Calculated properties

According to r2SCAN+rVV10, the band of the symmetric Si-O stretch of O bonded to two Si (mixed with the symmetric Si-C stretch of CH3 bonded to Si; motion of the slab's own bonds; one mode per cell) at the reacting site after the step O-H* + SiMe2(NMe2)2 → O-SiMe2(NMe2)* + HNMe2 on alpha-cristobalite SiO₂ (101) surface carrying 4.9 × 10¹⁴ single silanols/cm² (slab model with a cell area of 1.6 nm²) (remark: the product may have lower forms; less sure, as it couples to atoms that were held) has a participation of the named motion in the band of 30 %.